Calculated properties

We ran r²SCAN+D3(BJ) on ordered Si0.5Ge0.5O2 (P63mc, No. 186) (remark: doubtful: the cell and its end members may not have kept one structure) and found that its energy of mixing from SiO2 and GeO2 in the P63/mmc structure is 5.174 meV/atom.